DFT (PBEsol) predicts that Cu2HgPbSe2Te2 [C2] (-3% uniaxial strain along [001], other dimensions held) has a DOS near EF (about ±0.2 eV) of 0.245 states/eV per atom, an energy relative to the unstrained structure of 5.411 meV per atom and an applied uniaxial stress (σ > 0 for tension) of -2.068 GPa.
rev-vdW-DF2 gives ZrSi4C3Ge2 [Imm2] a DOS near EF (about ±0.2 eV) of 0.264 states/eV per atom.
AM05 gives TaIrNi2 [P4/mmm] a DOS near EF (about ±0.2 eV) of 0.369 states/eV per atom and an average Fermi velocity of 2.520 10⁵ m/s.
DFT (PBEsol) predicts that monoclinic LaC2 [C2/m] has a DOS near EF (about ±0.2 eV) of 0.178 states/eV per atom, a VRH shear modulus G of 32.86 GPa, a Hill Young's modulus EH of 88.45 GPa, a Poisson's ratio νH in the Hill approximation of 0.346, an isotropic aggregate VP of 4.841 km/s and a polycrystalline shear wave velocity of 2.350 km/s.
HSE06 hybrid DFT predicts that monoclinic SrBa2YTe4 [P2/m] has a DOS near EF (about ±0.2 eV) of 0.282 states/eV per atom, a VRH shear modulus G of 22.55 GPa, a Hill Young's modulus EH of 56.66 GPa, a Poisson's ratio νH in the Hill approximation of 0.256, an isotropic aggregate VP of 3.589 km/s and a polycrystalline shear wave velocity of 2.054 km/s.
optB86b-vdW predicts that cubic PtAg3 [Pm-3m] (shear strain of +1.2% between the [001] and [110] directions) has a DOS near EF (about ±0.2 eV) of 0.281 states/eV per atom, an average Fermi velocity of 8.558 10⁵ m/s, an energy relative to the unstrained structure of 0.368 meV per atom and a shear stress σs of 0.659 GPa.
DFT (PBEsol) predicts that monoclinic HfRh2Al5 [Cm] has a DOS near EF (about ±0.2 eV) of 0.495 states/eV per atom.
r2SCAN meta-GGA gives orthorhombic LiCoN [Pmn2_1] a DOS near EF (about ±0.2 eV) of 0.480 states/eV per atom.
WC predicts that rhombohedral SrTiH4 [R-3m] (at a pressure of 8 GPa) has a DOS near EF (about ±0.2 eV) of 0.329 states/eV per atom.
DFT (PBEsol) gives β-MoB [Cmcm] (-0.8% uniaxial strain along [010]) (remark: doubtful: the k-mesh, or the interpolation on it, may be too coarse) a DOS near EF (about ±0.2 eV) of 0.449 states/eV per atom and an average Fermi velocity of 5.728 10⁵ m/s.
DFT (PBEsol) predicts that rhombohedral Ti2V2C3 [R3m] (-2% (0001) biaxial strain) has a DOS near EF (about ±0.2 eV) of 0.456 states/eV per atom, an energy relative to the unstrained structure of 12.38 meV per atom and an average in-plane stress (tensile positive) of -9.805 GPa.
rVV10 predicts that 2H-NbSe2 [P63/mmc] (+1% uniaxial strain along [11-20]) has a DOS near EF (about ±0.2 eV) of 1.018 states/eV per atom, an energy relative to the unstrained structure of 0.757 meV per atom and an applied uniaxial stress (σ > 0 for tension) of 1.067 GPa.
r2SCAN meta-GGA gives orthorhombic Mo3RuCN [Imm2] (uniaxially strained by +1% along [100], zero transverse strain) (remark: doubtful: the average over energy may be far from the value at the Fermi level itself, and can even change the other way) a DOS near EF (about ±0.2 eV) of 0.655 states/eV per atom.
DFT-LDA predicts that rhombohedral NiAgCu5 [R3m] has a DOS near EF (about ±0.2 eV) of 0.442 states/eV per atom.
GAM predicts that tetragonal Ni4Si [P4/nmm] (lattice parameters set to Pt4Si values) has a DOS near EF (about ±0.2 eV) of 1.476 states/eV per atom, a spin polarization P close to the Fermi level of -68.11 % and a max. atomic spin moment ms of 0.793 Bohr magnetons.
r2SCAN+D3(BJ) gives hexagonal WTa2S4Se2 [P-6m2] (-4.5% (0001) biaxial strain) a DOS near EF (about ±0.2 eV) of 0.504 states/eV per atom, an energy relative to the unstrained structure of 72.50 meV per atom and an average in-plane stress (tensile positive) of -13.73 GPa.
DFT (PBEsol) gives YbGa2Al2 [I4/mmm] (remark: doubtful: two programs disagree under PBEsol) a DOS near EF (about ±0.2 eV) of 0.306 states/eV per atom.
WC predicts that monoclinic Cu2ZnSi2 [C2/m] (lattice parameters set to Ag2ZnSi2 values) has a DOS near EF (about ±0.2 eV) of 0.437 states/eV per atom.
DFT (PBEsol) gives orthorhombic HfIrAg [Cmcm] a DOS near EF (about ±0.2 eV) of 0.412 states/eV per atom, a VRH shear modulus G of 57.57 GPa, a Hill Young's modulus EH of 156.5 GPa, a Poisson's ratio νH in the Hill approximation of 0.359, an isotropic aggregate VP of 4.130 km/s and a polycrystalline shear wave velocity of 1.937 km/s.
r2SCAN meta-GGA gives orthorhombic TiSiGe [Fdd2] a DOS near EF (about ±0.2 eV) of 0.345 states/eV per atom.
MS2 gives trigonal Ti3S4Te2 [P3m1] a DOS near EF (about ±0.2 eV) of 0.360 states/eV per atom.
DFT (PBEsol) gives Y2FeC2 [C2/m] a DOS near EF (about ±0.2 eV) of 0.605 states/eV per atom, a spin polarization P close to the Fermi level of 10.41 % and a max. atomic spin moment ms of 0.650 Bohr magnetons.
HSE06 hybrid DFT gives trigonal Hf4Si2CP [P-3m1] a DOS near EF (about ±0.2 eV) of 0.388 states/eV per atom, a VRH shear modulus G of 69.10 GPa, a Hill Young's modulus EH of 180.7 GPa, an elastic tensor component C11 of 202.7 GPa, an elastic tensor component C12 of 113.1 GPa and an elastic tensor component C13 of 135.6 GPa.
DFT (PBEsol) predicts that TiTaNbN3 [P3m1] has a DOS near EF (about ±0.2 eV) of 0.433 states/eV per atom.